Calculations on Rh2CoCu3Ni2 [Fmm2] with PBE yield a mean density of states in a window of roughly ±0.4 eV centred on EF of 1.222 states/eV per atom, a DOS spin polarization near EF of -37.41 %, a maximum spin magnetic moment on a single atom of 1.739 μB and an alloy formation enthalpy from the Pmm2 parent compounds RhCo2Ni and RhCu2Ni of 39.54 meV atom⁻¹.